DFT results

rev-vdW-DF2 gives the band of the antisymmetric Mo-F stretch of F bonded to Mo (mixed with the torsion of NH2 bonded to Si; the lower in wavenumber of 2 such; one mode per cell) at the reacting site after the step N-MoF5* + NH3 → N-MoF4(NH2)* + HF (earlier: MoF6 binds at N-H and loses F as HF; one surface proton had also moved) on β-Si3N4(0001) with 6.0 NH2 and 6.0 NH per nm² (1.5 nm² cell) (remark: not checked against measurements; the product may have lower forms; less sure, as it couples to atoms that were held) an IR intensity per cell from the dynamic dipole normal to the surface of 0.8 km/mol.
PBEsol gives the band of the antisymmetric deformation of SiH3 bonded to Ge (2 modes per cell) at the reacting site after the step SiH3CH3(g) → SiH3* + CH3* (at the two atoms of one dimer (bare Ge and bare Ge)) on otherwise H-terminated Si(001)-2×1 (computational cell 2.4 nm² in area) (remark: not checked against measurements; the product may have lower forms; rough, from few k-points) an in-plane infrared intensity Ix + Iy per cell of 130 km/mol.
PBEsol gives the band of the symmetric Si-O stretch of O bonded to C and Si (mixed with the skeletal bend at Si bonded to C and three O; the higher in wavenumber of 2 such; one mode per cell) at the reacting site after the step O-H* + SiPh(OMe)3 → O-SiPh(OMe)2* + MeOH on hydroxylated α-cristobalite SiO2(101) (single silanols, 4.9 OH/nm²) (computational cell 1.6 nm² in area) (remark: not checked against measurements; the product may have lower forms) an IR intensity per cell from the dynamic dipole normal to the surface of 40 km/mol.
PBEsol predicts that the band of the N-C stretch of CH3 bonded to N (mixed with the C-C stretch of CH3 bonded to C; skeletal bend at Hf bonded to three N and O; the lower in wavenumber of 2 such; one mode per cell) at the reacting site after the step O-H* + Hf(NEtMe)4 → O-Hf(NEtMe)3* + HNEtMe on Ge(100)-(2×1), with one OH and one H on each dimer, and every OH on the same side of the row (1.3 nm² cell) (remark: not checked against measurements; the product may have lower forms; rough, from few k-points) has an in-plane infrared intensity Ix + Iy per cell of 59 km/mol.